Simulation summary

With hybrid DFT (HSE06), we obtain for a gallium vacancy in CuAu-I ordered In₀.₅Ga₀.₅As (space group P4̄m2, no. 115) (total magnetization (μB): 0 for q = -1, 1 for q = -2) (remark: the spin is unsure; may be a broken-symmetry spin state; such energies were too low in their lab check) an E_abs for electron photoemission to the conduction band from q = -2 (vertical) of 0.40 eV, an Eem^vert (h⁺ capture, initial q = -2) of 0.23 eV and an E_opt (vertical), hole photoionization to the valence band from charge -1 of 0.59 eV.
With DFT (r2SCAN), we obtain for B on Si's site next to a vacancy of Si in diamond cubic Si (space group Fd-3m) (in the lowest form on its migration path) (remark: a rival form or path lies close; this method missed its lab check) a relaxation volume of the defect with charge 0 of -21.5 Å^3.
With r²SCAN+rVV10, we obtain for the reaction HfBr* + 3 F* → Hf vacancy + HfF3Br(g) at a top Hf atom (originally bonded to 5 F and 1 O) on a-HfO₂ with an areal fluorine density of 6.7×10¹⁴ cm⁻² (1.19 nm² surface cell) (remark: not checked against measurements; one patch of a glass that a learned potential made; the surface is metastable, as it has a lower form) a desorption energy of the volatile etch product of 4.33 eV.
With ωB97X-D3(BJ), we obtain for gaseous BCpCl2⁻ (doublet, anion of: dichloro(cyclopentadienyl)borane) a shortest centre–ligand B–C bond distance of 1.605 Å, a max. central atom-ligand distance d(B-C) of 3.070 Å, a shortest centre–ligand B–Cl bond distance of 1.841 Å, a max. central atom-ligand distance d(B-Cl) of 1.863 Å, a Cl–B–Cl angle of 112 deg and a smallest angle at B between Cl and a Cp ring centroid of 101 deg.
With ωB97M-V//ωB97X-D3(BJ), we obtain for gas-phase SF₂Cl fragmenting into SFCl and atomic fluorine (remark: not checked against measurements) a BDE(0 K) of 2.10 eV.
With hybrid DFT (HSE06), we obtain for molybdenum at the gallium position in wurtzite gallium(III) nitride (charge-state-specific ground-state geometry) (remark: not checked against measurements) a trap level Et − Ev (2+/+) of 1.25 eV, a rate of change with pressure of ET − EV for the (+2/+1) level of -5 meV/GPa and a pressure coefficient of the (+2/+1) transition level relative to the conduction band, as depth below the CBM of 43 meV/GPa.
Calculations on magnesium-doped ZrO₂ in the polar Pca2_1 phase, Mg on 3.12% of cation sites with compensating V_O on 1.56% of O sites ((001)-oriented film at +1% biaxial strain, single Zr₃₁MgO₆₃ special quasirandom structure) with DFT (PBEsol) (remark: not checked against measurements) yield an a-axis length of 5.300 Å, a unit-cell parameter b of 5.099 Å and a lattice parameter c of 5.050 Å.
Calculations on Cl on Te's site in free-standing monolayer GaTe with hybrid DFT (HSE06) (remark: not checked against measurements) yield a neutral defect formation energy referenced to Cl₂ gas and solid Te of 0.54 eV.
With DFT (PBEsol), we obtain for Gd-substituted wurtzite GaN (33.3% cation-site substitution) (unstressed, one Ga₃₂Gd₁₆N₄₈ SQS, +P to −P along the lowest unconstrained path located, 48 f.u. switched) (remark: not checked against measurements) an activation barrier for ferroelectric switching of 47.6 meV per formula unit.
With RPBE//rev-vdW-DF2, we obtain for the reaction Al(CH3)2Br* → Al(CH3)2* + Br* on Mo(110) (remark: an earlier saddle may be higher; a reactant or product has no intact minimum) an ETS relative to the gas-phase reactant of -1.24 eV.
With DFT (r2SCAN), we obtain for interstitial H in β-Si3N4 (space group P63/m) (charge -1, Cs symmetry, atom: the defect's H, with 2 Si as neighbours) a largest eigenvalue of the on-site force-constant matrix (all other atoms held fixed) of 15.6 eV/Å², an on-site IFC (intermediate axis, other atoms fixed) of 11.7 eV/Å², a minimum principal value of the onsite force-constant tensor Φii (all other atoms clamped) of 7.58 eV/Å² and a H − D isotopic difference in harmonic zero-point vibrational energy (ZPVE) of 95 meV.
Calculations on SiBr₂Cl₂ adsorbed on C49 TiSi₂(021) with Si termination (a < c < b setting) with rev-vdW-DF2 (remark: this method missed its lab check) yield an energy of adsorption (negative = exothermic) of -0.41 eV and a formation energy relative to HCl(g), SiH₄(g), HBr(g) and H₂(g) of -3.47 eV.
With r²SCAN with semicore states, we obtain for an O atom (bonded to 1 In, 1 Ga and 2 Zn at 1.85 to 2.28 Å) in amorphous oxide with a metal composition of In:Ga:Zn = 4:2:3 (undefected host, quenched structure no. 5) (remark: such values missed their lab check; a learned potential made the glass) a NQCC C_Q for ¹⁷O of 2.75 MHz.
Calculations on SnO₂:Si (P42/mnm, 6.25% of the Sn sublattice, [Si] = 1.7×10²¹ cm⁻³) (periodically repeated neutral dopants, lattice constants fixed at the undoped r2SCAN values, no SOC) with LAK on r²SCAN geometries (remark: not checked against measurements) yield an EV(doped) − EV(undoped) with the host cores aligned of 0.201 eV, a Bloch character retained by the valence band edge of 87 %, a Si contribution to the valence band maximum of 0.0 %, a doping-induced conduction band edge shift (aligned at the host cores) of -0.084 eV, a fraction of spectral weight preserved at the conduction band edge of 99 % and a Si character at the bottom of the conduction band of 2.2 %.
With PBE0-D3(BJ)//ωB97X-D3(BJ), we obtain for the gas-phase protolysis MoOF4 + CH3OH → MoO(CH3O)F3 + HF (remark: the same calculation in ωB97M-V missed its lab check on activation energies) an activation enthalpy at 298 K relative to the separated reactants on the singlet surface of 3.8 kJ mol⁻¹.
With DFT (r2SCAN), we obtain for sulfur on a nitrogen site at an I1-type (0001) stacking fault in indium(III) nitride (InN) (space group P6₃mc, no. 186) (in the q = +1 charge state) (remark: not checked against measurements) a dopant segregation energy at the site closest to the fault plane, taken from the side of the polar fault with the lower dopant energy, negative values meaning segregation is favored of 0.014 eV and a minimum segregation energy over sites near the planar fault, for the side of the polar fault on which the defect has the lower energy, negative if bound to the fault of -0.029 eV.
Calculations on an In atom (neighbours O at 2.10, 2.10, 2.12, 2.17 and 2.21 Å; nearest metal In at 3.17 Å; 2.52 Å from the defect) at an O vacancy (charge +2; the missing O was bonded to 3 In and 1 Ga; nearest metals Ga at 1.9 Å, In at 2.3 Å, In at 2.5 Å, In at 2.5 Å and In at 3.4 Å) in a-In-Ga-O (cation ratio In:Ga = 3:1) with r²SCAN ΔSCF (remark: not checked against measurements; a learned potential made the glass; includes a lasting rearrangement of the glass; without the cell's charged background, about 0.2 eV higher per unit of positive charge) yield an In 3d BE shift vs. mean In BE of the defect-free film of 0.15 eV.
With rev-vdW-DF2, we obtain for PH₂ on Ir(111) an adsorbate net charge from Bader charge analysis of 0.25 e, an adsorption-induced work function change at a coverage of one adsorbate per 1.03 nm² of -0.53 eV and a highest unscaled harmonic adsorbate frequency ω_max of 2317 cm⁻¹.
With LAK on r²SCAN geometries, we obtain for an O atom (neighbours Zn at 1.99 Å (which has 4 O), Zn at 2.12 Å (4 O), In at 2.13 Å (3 O), In at 2.19 Å (5 O); 2.62 Å from the defect) at an O vacancy (charge +1; the missing O was bonded to 3 In and 1 Ga; nearest metals In at 2.3 Å, Ga at 2.3 Å, In at 2.4 Å, In at 2.5 Å and In at 3.6 Å) in InGaZnO₄ (amorphous, low density, 4.75 g/cm³) (remark: a learned potential made the glass; this form is never the stable one in HSE06) an atomic s spin population ρs in the PAW sphere of 0.004 electrons and a p-projected spin density integrated over the atomic PAW sphere of 0.053 electrons.
With r²SCAN+rVV10, we obtain for the band of the symmetric N-C stretch of CH3 bonded to N (mixed with the rock of CH3 bonded to N; 3 modes per cell) at the reacting site after the step N-H* + Hf(NMe2)4 → N-Hf(NMe2)3* + HNMe2 on saturated AlN(101̄0) with one Al–NH₂ bond per topmost Al and one N–H bond per topmost N (cell area 0.9 nm²) (remark: not checked against measurements; noisy force constants; the product may have lower forms) an out-of-plane IR intensity per cell of 47 km/mol.
With HSE06 on r²SCAN geometries, we obtain for crystalline InGaZnO₄ (R3m) at a substitutional S doping level of 3.1×10²¹/cm³ (O-site fraction 6.25%) (crystal with Ga and Zn in separate layers, periodic array of neutral dopants, site beside 1 Ga and 3 Zn, at the undoped r2SCAN lattice, site symmetry 3m, no spin-orbit coupling) (remark: not checked against measurements; another form is close in energy, and other methods may prefer it) an EV(doped) − EV(undoped) with the host cores aligned of 0.611 eV, a Bloch character retained by the valence band edge of 56 %, a S contribution to the valence band maximum of 33 %, a doping-induced conduction band edge shift (aligned at the host cores) of 0.161 eV, a fraction of spectral weight preserved at the conduction band edge of 94 % and a S character at the bottom of the conduction band of 2.6 %.
Calculations on the reaction Ru(CH3CH)Cp(CO)2* → RuCp(CO)2* + CH3CH* on Ru(10-15) with harmonic transition-state theory on r²SCAN+rVV10//rev-vdW-DF2 (remark: the same calculation in rev-vdW-DF2 missed its lab check on barriers) yield a log10 of the forward rate constant in s⁻¹ at 200 °C of 12.7, a log10 of the forward rate constant in s⁻¹ at 300 °C of 12.7, a log10 of the forward rate constant in s⁻¹ at 400 °C of 12.6 and a common logarithm of the rate constant of the back reaction in s⁻¹ per site, at 300 °C and unit coverages of -1.0.
With hybrid DFT (HSE06), we obtain for the tetragonal (P42/nmc) phase of HfO₂ doped with La on 6.25% of cation sites, with 1.56% of the O sites vacant for charge compensation (zero external stress, random alloy modelled by one Hf₃₀La₂O₆₃ SQS) (remark: the same calculation in r2SCAN+rVV10 missed its lab check; the tetragonal cell is distorted, and is tetragonal only on average) a ⟨ε^S⟩, static relative permittivity of 34.4, a lowest principal low-frequency permittivity at constant strain, electronic plus ionic of 25.2, an intermediate principal low-frequency dielectric constant at constant strain, ionic plus electronic of 30.1 and a largest principal static dielectric constant at fixed strain of 47.8.
With transition-state theory on ωB97M-V//r²SCAN+rVV10, we obtain for the reaction O-H* + AlMe2(OiPr) → O-AlMe(OiPr)* + CH4 (AlMe2(OiPr) = isopropoxodimethylaluminium) on methylated amorphous SiO2 (a model of SiOCH), with 2.8 Si-CH3 and 1.4 OH per nm² (1.45 nm² cell, gas at 10 Pa) (remark: r2SCAN+rVV10 missed its lab check on sticking probabilities; one patch of a glass that a learned potential made; the slab may have a lower form; with estimated vibrations) a log10 of the site-normalised net rate (s⁻¹) at 150 °C, parallel reactions not considered of 1.2, a log10 of the site-normalised net rate (s⁻¹) at 250 °C, parallel reactions not considered of 0.1, a log10 of the site-normalised net rate (s⁻¹) at 350 °C, parallel reactions not considered of -0.7 and a log10 of the site-normalised net rate (s⁻¹) at 450 °C, parallel reactions not considered of -1.2.